Crystal & Symmetry & System & Method & Surface energy [J/m²] \\
\hline
YPd$_2$Zn$_4$ & P4$_2$/mnm, No. 136 & (100) surface, 3.7-Å-thick slab & PET-OMat-S (machine-learned potential) & 1.2 \\